W3Te2Se4 (space group P-6m2)
functional: r2SCAN with spin–orbit coupling
remark: The undoped crystal's own electrons and holes change the coefficient by 10 μV/K or more up to 10¹⁸ per cm³ at 600 K and up to 10¹⁹ at 900 K, and the second set's often at heavier doping and lower temperature too. Those values, of which some even have their sign reversed, hang on the gap, and on giving electrons and holes the same relaxation time. r2SCAN usually makes a gap too narrow. HSE06 gives these bands a gap of 0.77 eV
conductivity-to-relaxation-time ratio (undoped, c direction, 300 K): 1.4e-07 ×10¹⁸ per Ω m s

LaSiP3 (space group P21/c)
functional: HSE06 with spin–orbit coupling
intrinsic electrical conductivity divided by the relaxation time at 600 K: 4.3e-05 ×10¹⁸ per Ω m s

Ba3SrBi2O9 (space group P-3m1)
functional: HSE06 with spin–orbit coupling
undoped conductivity σ along lattice vector a divided by scattering time τ at 900 K: 0.0020 ×10¹⁸ per Ω m s
conductivity-to-relaxation-time ratio (undoped, c direction, 900 K): 0.0012 ×10¹⁸ per Ω m s

K5CuSb2 (space group R-3m)
functional: r2SCAN with spin–orbit coupling
remark: The undoped crystal's own electrons and holes change the coefficient by 10 μV/K or more up to 10¹⁸ per cm³ at 900 K, and the second set's often at heavier doping and lower temperature too. Those values hang on the gap, and on giving electrons and holes the same relaxation time. r2SCAN usually makes a gap too narrow. HSE06 gives these bands a gap of 1.34 eV
intrinsic electrical conductivity divided by the relaxation time at 600 K: 3.3e-05 ×10¹⁸ per Ω m s

WMo2Se6 (space group P3m1)
functional: HSE06 with spin–orbit coupling
intrinsic electrical conductivity divided by the relaxation time at 600 K: 2.6e-05 ×10¹⁸ per Ω m s

Ba3Ca2Si2N6 (space group C2/c)
functional: r2SCAN with spin–orbit coupling
intrinsic electrical conductivity divided by the relaxation time at 900 K: 2.8e-05 ×10¹⁸ per Ω m s

InTe (space group R3m)
functional: r2SCAN with spin–orbit coupling
remark: The undoped crystal's own electrons and holes change the coefficient by 10 μV/K or more up to 10¹⁸ per cm³ at 900 K, and the second set's often at heavier doping and lower temperature too. Those values hang on the gap, and on giving electrons and holes the same relaxation time. r2SCAN usually makes a gap too narrow. HSE06 gives these bands a gap of 0.90 eV
intrinsic electrical conductivity divided by the relaxation time at 300 K: 6.9e-06 ×10¹⁸ per Ω m s

BiAl2Se4 (space group P4/nnc)
functional: HSE06 with spin–orbit coupling
intrinsic electrical conductivity divided by the relaxation time at 900 K: 2e-05 ×10¹⁸ per Ω m s

Zn3In2S6 (space group P3m1)
functional: r2SCAN with spin–orbit coupling
remark: The undoped crystal's own electrons and holes change the coefficient by 10 μV/K or more up to 10¹⁹ per cm³ at 600 K and up to 10¹⁹ at 900 K, and the second set's often at heavier doping and lower temperature too. Those values, of which some even have their sign reversed, hang on the gap, and on giving electrons and holes the same relaxation time. r2SCAN usually makes a gap too narrow. HSE06 gives these bands a gap of 0.74 eV
conductivity-to-relaxation-time ratio (undoped, c direction, 300 K): 0.0029 ×10¹⁸ per Ω m s
conductivity-to-relaxation-time ratio (undoped, c direction, 600 K): 0.14 ×10¹⁸ per Ω m s
conductivity-to-relaxation-time ratio (undoped, c direction, 900 K): 0.52 ×10¹⁸ per Ω m s

C6H4Cu2N4S2 (space group P2_1/c)
functional: HSE06 with spin–orbit coupling
σ/τ (undoped, best-conducting axis, 900 K): 7.9e-05 ×10¹⁸ per Ω m s
undoped conductivity-to-relaxation-time ratio in the second most conductive principal direction at 900 K: 2.2e-05 ×10¹⁸ per Ω m s

Lu2MoO6 (space group C2/c)
functional: r2SCAN with spin–orbit coupling
intrinsic electrical conductivity divided by the relaxation time at 900 K: 3.9e-05 ×10¹⁸ per Ω m s

orthorhombic BaSi2 (space group Pnma)
functional: HSE06 with spin–orbit coupling
undoped conductivity σ along lattice vector a divided by scattering time τ at 600 K: 3.5e-05 ×10¹⁸ per Ω m s
σb/τ (undoped, 600 K): 2.8e-05 ×10¹⁸ per Ω m s
σb/τ (undoped, 900 K): 0.0033 ×10¹⁸ per Ω m s
conductivity-to-relaxation-time ratio (undoped, c direction, 600 K): 2.7e-05 ×10¹⁸ per Ω m s

Cd4OS3 (space group Pmn2_1)
functional: HSE06 with spin–orbit coupling
undoped conductivity σ along lattice vector a divided by scattering time τ at 900 K: 0.00011 ×10¹⁸ per Ω m s
σb/τ (undoped, 900 K): 0.00011 ×10¹⁸ per Ω m s
conductivity-to-relaxation-time ratio (undoped, c direction, 900 K): 0.00012 ×10¹⁸ per Ω m s

CaY2S4 (space group Pnma)
functional: r2SCAN with spin–orbit coupling
undoped conductivity σ along lattice vector a divided by scattering time τ at 900 K: 2.7e-05 ×10¹⁸ per Ω m s
σb/τ (undoped, 900 K): 5e-05 ×10¹⁸ per Ω m s
conductivity-to-relaxation-time ratio (undoped, c direction, 900 K): 3.2e-05 ×10¹⁸ per Ω m s

2H-MoSe2 (space group P63/mmc)
functional: HSE06 with spin–orbit coupling
intrinsic electrical conductivity divided by the relaxation time at 600 K: 1.5e-05 ×10¹⁸ per Ω m s

RbYTe2 (space group P63/mmc)
functional: r2SCAN with spin–orbit coupling
intrinsic electrical conductivity divided by the relaxation time at 600 K: 1e-05 ×10¹⁸ per Ω m s